We ran r2SCAN meta-GGA on Be3Ti4Si3 (#38) and found that its shear modulus is 102 GPa and its tensile modulus is 247 GPa.

When MgY2Si2 (#127) is calculated with r2SCAN meta-GGA, the shear modulus is 64 GPa and the tensile modulus is 153 GPa.

We ran r2SCAN+rVV10 on LuOBr (#166) and found that its shear modulus is 23 GPa and its tensile modulus is 59 GPa.

When Ta5Ge3 (#140) is calculated with r2SCAN meta-GGA, the shear modulus is 118 GPa and the tensile modulus is 300 GPa.

When Ni9Ga (P-1) is calculated with DFT (PBE), the shear modulus is 83 GPa and the tensile modulus is 218 GPa.

When PbLiCsO3 (#11) is calculated with r2SCAN+rVV10, the shear modulus is 28 GPa and the tensile modulus is 73 GPa.

We ran DFT (PBE) on Ta2TbB6 (#191) and found that its shear modulus is 197.6 GPa and its tensile modulus is 471 GPa.

When Co3FeO4(OH)4 (Cm) is calculated with r2SCAN meta-GGA, the shear modulus is 123 GPa and the tensile modulus is 301 GPa.

We ran DFT (PBE) on NbLuCS (#160) and found that its shear modulus is 116 GPa and its tensile modulus is 279 GPa.

We ran r2SCAN meta-GGA on ZrNiAl (P-62m) and found that its shear modulus is 78 GPa and its tensile modulus is 199 GPa.

We ran r2SCAN meta-GGA on BiLa2 (#139) and found that its shear modulus is 27 GPa and its tensile modulus is 69 GPa.

We ran r2SCAN meta-GGA on AlMn4V2As (#123) and found that its shear modulus is 50 GPa and its tensile modulus is 127 GPa.

We ran DFT (PBE) on Ga2IrCoY (#129) and found that its shear modulus is 30.6 GPa and its tensile modulus is 85 GPa.

We ran DFT (PBE) on CrV2Si (#131) and found that its shear modulus is 128 GPa and its tensile modulus is 320 GPa.

We ran r2SCAN meta-GGA on Ti3W15In2 (P4/mmm) and found that its shear modulus is 119 GPa and its tensile modulus is 302 GPa.

We ran r2SCAN+rVV10 on V2SrO6 (#12) and found that its shear modulus is 48 GPa and its tensile modulus is 122 GPa.